We ran r²SCAN+D3(BJ) on GaBNP [Cmm2, #35] and found that its enthalpy of formation is -0.26 eV/atom. We ran PBEsol on SmKO₂ [R3̄m, #166] (+1.5% uniaxial strain along [11-20]) and found that its volume is 16.7 Å3/atom. When Rh₅Ge [C2/m, #12] (at 3 GPa) is calculated with PBEsol, the volume is 13.4 Å3/atom. We ran HSE06+D3(BJ) on V5Se2 [I4/mmm] and found that its average DOS within approximately ±0.2 eV of the Fermi level is 0.630 states/eV per atom.